Computed values

bilayer of a-HfO₂ on top of a-InGa₃Zn₂O₈, O atom (bonded to 1 Zn at 2.06 Å and 3 Hf at 2.15 to 2.20 Å; 4.7 Å from the defect's centre; 2.6 Å into the amorphous HfO2 from the interface) at an O vacancy (charge +2; 5.8 Å into the amorphous HfO2 from the interface) in a stack / r2SCAN ΔSCF on HSE06 geometries (remark: atoms' shifts narrowly missed their lab check; one small model of the interface; includes this model's interface dipole) / O 1s chemical shift from the average binding energy in the bulk-like region of the amorphous InGa₃Zn₂O₈ in the absence of the defect: 0.15 eV
amorphous oxide with a metal composition of In:Ga:Zn = 2:1:1, O atom (of a hydroxyl; neighbours In at 2.10 Å (which has 5 O), In at 2.17 Å (5 O), In at 2.27 Å (6 O); H at 0.997 Å; 1.0 Å from the defect) at interstitial H (charge +1; as a hydroxyl; nearest metals In at 2.4 Å, In at 2.5 Å, Ga at 2.6 Å, In at 2.8 Å and In at 3.0 Å) / r2SCAN ΔSCF (remark: a learned potential made the glass; without the cell's charged background, about 0.2 eV higher per unit of positive charge) / core-electron binding energy shift ΔCEBE of O 1s from the O mean in the defect-free film: 1.80 eV
Si(100)-(2×1) slab with one OH at the same end of every dimer in a row and one H at the opposite end, O atom (in C2H4O; bonded to C, and to Si of the surface) of reacted MeCHO (inserted into a surface Si-Si bond), coverage 0.85 per nm² / r2SCAN ΔSCF on r2SCAN+rVV10 geometries (remark: not checked against measurements; other products may be lower) / core-level O 1s binding-energy shift (relative to O bonded to C in gaseous MeCHO): -2.34 eV / initial-state part of the O 1s shift (relative to O bonded to C in gaseous MeCHO): 0.30 eV / final-state (screening) part of the O 1s shift (relative to O bonded to C in gaseous MeCHO): -2.64 eV
bixbyite In₂O₃, S substitutional on O (S_{O}), charge 0, atom: O with 4 In at 2.11 to 2.25 Å, 4.3 Å from the defect / PBEsol ΔSCF on r2SCAN geometries (remark: such values missed their lab check) / binding-energy shift of the O 1s photoemission peak from its position in the defect-free material: 0.24 eV
alpha-quartz SiO₂ [P3₂21, No. 154], C–Li complex (C_{Si}–Liᵢ), charge -1, atom: O with 1 C at 1.36 Å and 1 Si at 1.64 Å, 1.4 Å from the defect / PBEsol ΔSCF on r2SCAN geometries (remark: such values missed their lab check) / binding-energy shift of the O 1s photoemission peak from its position in the defect-free material: -0.67 eV
indium gallium oxide (amorphous, 2 In per 1 Ga), O atom (neighbours Ga at 1.89 Å (which has 4 O), Ga at 1.89 Å (4 O), In at 2.27 Å (5 O), In at 2.47 Å (6 O)), defect-free, quenched sample 1 / LAK ΔSCF on r2SCAN geometries (remark: not checked against measurements; a learned potential made the glass) / core-electron binding energy shift ΔCEBE of O 1s from the O mean in the defect-free film: 1.06 eV
amorphous In-Ga-Zn oxide (In:Ga:Zn = 1:2:1), O atom (of a hydroxyl; neighbours Ga at 1.87 Å (which has 4 O), Zn at 1.98 Å (4 O); H at 0.987 Å; 0.99 Å from the defect) at interstitial H (charge +1; as a hydroxyl; nearest metals Zn at 2.4 Å, Ga at 2.4 Å, In at 2.4 Å, Ga at 2.8 Å and In at 2.8 Å) / HSE06 ΔSCF on r2SCAN geometries (remark: a learned potential made the glass; without the cell's charged background, about 0.2 eV higher per unit of positive charge) / core-electron binding energy shift ΔCEBE of O 1s from the O mean in the defect-free film: 1.43 eV
amorphous InGaZnO₄ generated with a cooling rate of 3 K/ps, O atom (neighbours Ga at 1.91 Å (which has 5 O), In at 2.07 Å (5 O), In at 2.12 Å (5 O); 2.42 Å from the defect) at an O vacancy (charge +2; the missing O was bonded to 3 In and 1 Zn; nearest metals In at 2.2 Å, In at 2.3 Å, In at 2.6 Å, Zn at 2.7 Å and Ga at 3.1 Å) / r2SCAN ΔSCF (remark: not checked against measurements; a learned potential made the glass; without the cell's charged background, about 0.2 eV higher per unit of positive charge) / core-electron binding energy shift ΔCEBE of O 1s from the O mean in the defect-free film: 0.09 eV
bilayer of a-HfO₂ on top of a-Al₂O₃, O atom (bonded to 1 Al at 1.84 Å and 2 Hf at 2.08 to 2.12 Å; 2.8 Å from the defect's centre; 1.7 Å into the amorphous HfO2 from the interface) at an O vacancy (charge +1; spin moment 1 μB; 3.1 Å into the amorphous HfO2 from the interface) in a stack / HSE06 ΔSCF (remark: atoms' shifts narrowly missed their lab check; one small model of the interface; the mean of any spin-split line) / O 1s chemical shift from the average binding energy in the bulk-like region of the amorphous HfO₂ in the absence of the defect: 0.75 eV
HfZrO₄ [Pc, No. 7], Ga–Si complex (Ga_{Hf}–Si_{Hf}), polar orthorhombic phase, Hf and Zr in alternate (001) planes, charge -1, atom: O with 1 Si at 1.66 Å, 1 Ga at 1.93 Å and 1 Zr at 2.23 Å, 1.7 Å from the defect / r2SCAN ΔSCF (remark: such values missed their lab check) / O 1s BE shift referenced to the same crystallographic site in the pristine host: 0.92 eV / O 1s XPS chemical shift vs. the mean of all oxygen sites in the defect-free crystal: 0.70 eV / initial-state component of the oxygen 1s XPS chemical shift, referenced to the same crystallographic site in the defect-free host: 0.47 eV / final-state relaxation contribution to the O 1s BE shift from the perfect-lattice value at the same site: 0.45 eV
amorphous oxide with a metal composition of In:Ga:Zn = 3:2:1, O atom (neighbours Ga at 1.83 Å (which has 4 O), Zn at 1.86 Å (4 O), In at 2.17 Å (6 O); 2.95 Å from the defect) at an O vacancy (charge 0; the missing O was bonded to 2 In and 1 Zn; nearest metals In at 1.6 Å, In at 2.3 Å, Ga at 2.8 Å, Zn at 2.9 Å and Ga at 3.4 Å) / HSE06 ΔSCF on r2SCAN geometries (remark: not checked against measurements; a learned potential made the glass) / core-electron binding energy shift ΔCEBE of O 1s from the O mean in the defect-free film: 0.02 eV
4H-SiC, O–vacancy complex (O_{C}–V_{C}), 4H polytype, charge 0, on the C site with 4 Si at 1.89 Å and the C site with 4 Si at 1.88 to 1.90 Å, atom: O with 3 Si at 1.84 to 1.85 Å, part of the defect / PBEsol ΔSCF on r2SCAN geometries (remark: such values missed their lab check) / ΔEB(O 1s) relative to O_C (q = +2): -1.09 eV
amorphous In-Ga-Zn oxide (In:Ga:Zn = 2:2:1), O atom (neighbours Zn at 1.89 Å (which has 4 O), In at 2.05 Å (6 O), In at 2.12 Å (6 O)), defect-free, quenched sample 3 / LAK ΔSCF on r2SCAN geometries (remark: not checked against measurements; a learned potential made the glass) / core-electron binding energy shift ΔCEBE of O 1s from the O mean in the defect-free film: -0.85 eV
SiO₂/Si(110), O atom (bonded to 2 Si at 1.58 to 1.66 Å with an angle of 137°; 1.6 Å from the defect's centre; 1.8 Å into the amorphous SiO2 from the interface) at a Si dangling bond (backed by two O and one Si) (charge +1; 1.0 Å into the amorphous SiO2 from the interface) in a stack / HSE06 ΔSCF (remark: atoms' shifts narrowly missed their lab check; one small model of the interface) / ΔBE (O 1s, same atom, with defect minus without): 1.33 eV
amorphous oxide with a metal composition of In:Ga:Zn = 2:1:2, O atom (neighbours In at 2.06 Å (which has 4 O), In at 2.09 Å (5 O), In at 2.25 Å (6 O), In at 2.54 Å (7 O); 2.5 Å from the defect) at an O vacancy holding one H (charge +1; as H on metal; the missing O was bonded to 3 In; nearest metals In at 2.1 Å, In at 2.1 Å, In at 2.6 Å, In at 3.3 Å and Zn at 3.5 Å) / LAK ΔSCF on r2SCAN geometries (remark: not checked against measurements; a learned potential made the glass; without the cell's charged background, about 0.2 eV higher per unit of positive charge) / core-electron binding energy shift ΔCEBE of O 1s from the O mean in the defect-free film: 0.40 eV
SiO₂ on Si₀.₇₅Ge₀.₂₅(110) pseudomorphic to Si, O atom (bonded to 2 Si at 1.62 to 1.63 Å with an angle of 145°; 5.5 Å into the amorphous SiO2 from the interface) in a stack / HSE06 ΔSCF (remark: atoms' shifts narrowly missed their lab check; one small model of the interface) / O 1s binding energy shift relative to the average inside the amorphous SiO₂: 0.14 eV
bilayer of a-La₂O₃ on top of a-SiO₂, O atom (bonded to 4 La at 2.31 to 2.96 Å; 5.3 Å into the amorphous La2O3 from the interface) in a stack / r2SCAN ΔSCF on HSE06 geometries (remark: atoms' shifts narrowly missed their lab check; one small model of the interface) / O 1s binding energy shift relative to the average inside the amorphous La₂O₃: -0.16 eV
indium zinc oxide (amorphous, 1 In per 2 Zn), O atom (neighbours In at 2.06 Å (which has 3 O), In at 2.19 Å (6 O), In at 2.20 Å (6 O); 1.71 Å from the defect) at an O vacancy holding two H (charge 0; as two H on metals; the missing O was bonded to 4 In; nearest metals In at 2.3 Å, In at 2.6 Å, In at 2.6 Å, In at 2.8 Å and Zn at 3.0 Å) / LAK ΔSCF on r2SCAN geometries (remark: not checked against measurements; a learned potential made the glass) / core-electron binding energy shift ΔCEBE of O 1s from the O mean in the defect-free film: -0.49 eV
bare Mo(110), O atom (bonded to C and Si, and to Mo of the surface; one of 2 alike) of intact adsorbed Si(OEt)4, coverage 0.89 per nm² / PBEsol ΔSCF on r2SCAN+rVV10 geometries (remark: not checked against measurements; partly dissociated, with a bond stretched by over 18%) / core-level O 1s binding-energy shift (relative to O bonded to C and Si in gaseous Si(OEt)4, after adding the adsorbate-free surface's work function): -0.84 eV
bare (001) surface of C54-TiSi₂, O atom (bonded to C, and to Si and Ti of the surface) of intact adsorbed CoCp(CO)2, coverage 0.64 per nm² / r2SCAN ΔSCF on r2SCAN+rVV10 geometries (remark: not checked against measurements; the thin slab distorts; the surface is metastable, as it has a lower form; at best metastable, as a reacted form is lower; a bond of the surface opens) / core-level O 1s binding-energy shift (relative to O bonded to C in gaseous CoCp(CO)2, after adding the adsorbate-free surface's work function): -3.59 eV / initial-state part of the O 1s shift (relative to O bonded to C in gaseous CoCp(CO)2, after adding the adsorbate-free surface's work function): -0.62 eV / final-state (screening) part of the O 1s shift (relative to O bonded to C in gaseous CoCp(CO)2, after adding the adsorbate-free surface's work function): -2.97 eV
o-phase Hf₀.₅Zr₀.₅O₂(100) on an amorphous SiO₂ layer, O atom (bonded to 2 Hf at 2.13 to 2.22 Å and 2 Zr at 2.20 to 2.26 Å; 4.9 Å from the defect's centre; 2.4 Å into the orthorhombic Hf0.5Zr0.5O2 from the interface) at an O vacancy (charge 0; 2.1 Å into the amorphous SiO2 from the interface) in a stack / PBEsol ΔSCF on HSE06 geometries (remark: atoms' shifts narrowly missed their lab check; one small model of the interface; the alloy is an ordered stand-in) / core-level O 1s binding-energy shift (relative to the mean line inside the orthorhombic Hf0.5Zr0.5O2 without the defect): 0.25 eV / initial-state part of the O 1s shift (relative to the mean line inside the orthorhombic Hf0.5Zr0.5O2 without the defect): 0.19 eV / final-state relaxation contribution to the O 1s binding energy shift relative to the average for atoms inside pristine orthorhombic Hf₀.₅Zr₀.₅O₂: 0.06 eV
β-Ga₂O₃, C–H complex (C_{O}–Hᵢ), charge -1, on the O site with 3 Ga at 1.84 to 1.94 Å, atom: O with 4 Ga at 1.83 to 2.19 Å, 2.8 Å from the defect / PBEsol ΔSCF on r2SCAN geometries (remark: such values missed their lab check) / O 1s BE shift referenced to the same crystallographic site in the pristine host: -0.87 eV / O 1s XPS chemical shift vs. the mean of all oxygen sites in the defect-free crystal: -0.76 eV
amorphous Si2N2O with 1.7 NH2, 3.4 OH and 3.4 NH per nm², O atom (in C5HF6O2, which has no bond to the surface; bonded to C; accepting an H bond from O; one of 2 alike) of reacted hexafluoroacetylacetone (enol) (split into C5HF6O2 (with no bond to the surface) and H (on N)), coverage 0.85 per nm² / r2SCAN ΔSCF on r2SCAN+rVV10 geometries (remark: not checked against measurements; one small patch, and a learned potential made the glass; the surface is metastable, as it has a lower form; other products may be lower) / core-level O 1s binding-energy shift (relative to O bonded to C in gaseous Hhfac): -2.94 eV / initial-state part of the O 1s shift (relative to O bonded to C in gaseous Hhfac): -1.84 eV / final-state (screening) part of the O 1s shift (relative to O bonded to C in gaseous Hhfac): -1.10 eV
model of the nitrided Ge(001)–GeO₂ interface, O atom (bonded to 2 Ge at 1.75 to 1.76 Å with an angle of 120°; 5.0 Å into the amorphous GeO2 from the interface) in a stack / r2SCAN ΔSCF on HSE06 geometries (remark: atoms' shifts narrowly missed their lab check; one small model of the interface) / O 1s binding energy shift relative to the average inside the amorphous GeO₂: -0.16 eV
uncovered (111) face of aluminum, O atom (bonded to 3 Al of the surface) of adsorbed atomic O, coverage 0.91 per nm² / r2SCAN ΔSCF on r2SCAN+rVV10 geometries (remark: not checked against measurements) / shift in O 1s core ionisation energy (binding energy plus adsorbate-free surface work function) relative to oxygen attached to 2 H in H₂O gas: -4.93 eV / initial-state component of the O 1s XPS chemical shift with respect to O coordinated by 2 H in gaseous H₂O, after addition of the adsorbate-free substrate's work function: 0.29 eV / core-hole screening part of ΔEB(O 1s) relative to O coordinated by 2 H in H₂O(g), with the adsorbate-free work function Φ added: -5.22 eV
MgO, F–vacancy complex (F_{O}–V_{Mg}), charge -1, atom: O with 5 Mg at 1.98 to 2.05 Å, 2.2 Å from the defect / PBEsol ΔSCF on r2SCAN geometries (remark: such values missed their lab check) / binding-energy shift of the O 1s photoemission peak from its position in the defect-free material: -1.11 eV
SiO₂ on Si₀.₅Ge₀.₅(001) pseudomorphic to Si, O atom (bonded to 2 Si at 1.61 Å with an angle of 144°; 5.7 Å into the amorphous SiO2 from the interface) in a stack / PBEsol ΔSCF on HSE06 geometries (remark: atoms' shifts narrowly missed their lab check; one small model of the interface; the alloy is an ordered stand-in) / O 1s binding energy shift relative to the average inside the amorphous SiO₂: 0.00 eV / initial-state O 1s core-level shift with respect to the average line position inside the a-SiO₂: -0.06 eV / screening contribution to the O 1s binding energy shift relative to the average in the amorphous SiO₂ interior: 0.06 eV
HfO2/SiO2 on Si(001), O atom (bonded to 2 Si at 1.59 to 1.67 Å with an angle of 139°; 3.5 Å from the defect's centre; 0.8 Å into the amorphous SiO2 from the Si/SiO2 interface at the channel's lower face) at a Si dangling bond (backed by three Si) (charge -1; 0.4 Å into the Si from the Si/SiO2 interface at the channel's lower face) in a stack / PBEsol ΔSCF on HSE06 geometries (remark: atoms' shifts narrowly missed their lab check; one small model of the interface) / ΔBE (O 1s, same atom, with defect minus without): -0.40 eV / initial-state contribution to the O 1s core-level shift relative to the same atom without the defect: -0.38 eV / final-state contribution to the O 1s core-level shift relative to the same atom without the defect: -0.02 eV
amorphous In-Zn oxide (In:Zn = 1:3), O atom (of a hydroxyl; neighbours Zn at 1.96 Å (which has 4 O), In at 2.13 Å (6 O); H at 0.966 Å; 0.97 Å from the defect) at interstitial H (charge -1; as a hydroxyl; nearest metals Zn at 2.4 Å, In at 2.5 Å, Zn at 2.6 Å, In at 2.6 Å and Zn at 2.8 Å) / LAK ΔSCF on r2SCAN geometries (remark: a learned potential made the glass; metals trap two of the electrons, and in HSE06 such forms are almost never as stable as charge +1; includes a lasting rearrangement of the glass; without the cell's charged background, about 0.2 eV higher per unit of positive charge) / core-electron binding energy shift ΔCEBE of O 1s from the O mean in the defect-free film: 1.43 eV
amorphous Al2O3 between Mo(110) electrodes with 6.2 more O per nm², O atom (bonded to 3 Al at 1.76 to 1.87 Å; 2.7 Å from the defect's centre; 3.7 Å into the amorphous Al2O3 from the electrode's outer plane) at an O vacancy (1.2 Å outside the electrode's outer plane) in a stack / r2SCAN ΔSCF (remark: atoms' shifts narrowly missed their lab check; one small model of the interface; the stack has a lower, rebuilt form; the shift's zero is unsure by a few tenths of an eV) / O 1s CLS vs. the mean BE 3–5.5 Å from the metal in defect-free a-Al₂O₃: -0.32 eV
amorphous oxide with a metal composition of In:Ga:Zn = 1:1:2, O atom (neighbours Zn at 1.90 Å (which has 4 O), Zn at 1.92 Å (4 O), Zn at 1.97 Å (4 O), Zn at 2.05 Å (4 O)), defect-free, quenched sample 5 / LAK ΔSCF on r2SCAN geometries (remark: not checked against measurements; a learned potential made the glass) / core-electron binding energy shift ΔCEBE of O 1s from the O mean in the defect-free film: -0.06 eV
amorphous HfO2 on amorphous SiO2, O atom (bonded to 3 Hf at 1.97 to 2.09 Å; 3.8 Å from the defect's centre; 3.2 Å into the amorphous HfO2 from the interface) at an O vacancy (charge +1; spin moment 1 μB; 5.5 Å into the amorphous HfO2 from the interface) in a stack / HSE06 ΔSCF (remark: atoms' shifts narrowly missed their lab check; one small model of the interface; the mean of any spin-split line) / O 1s chemical shift from the average binding energy in the bulk-like region of the amorphous HfO₂ in the absence of the defect: -0.07 eV